First-principles data

When Ga(IO₃)₃ in P6₃, hexagonal (600 K) is calculated with DFT (r2SCAN), the κ_lat (a axis) is 1.1 W/m·K, the lattice contribution to the b-axis thermal conductivity is 1.1 W/m·K and the lattice thermal conductivity along [001] is 1.0 W/m·K.
When Cs₅Nb₂S₄Cl₉ in Immm, orthorhombic is calculated with r²SCAN + SOC, the intrinsic electrical conductivity in the a direction divided by the relaxation time at 900 K is 0.00023 ×10¹⁸ per Ω m s, the undoped electrical conductivity over relaxation time along the b axis at 900 K is 6.1e-07 ×10¹⁸ per Ω m s and the intrinsic c-axis conductivity normalised by the relaxation time τ at 900 K is 9.1e-07 ×10¹⁸ per Ω m s.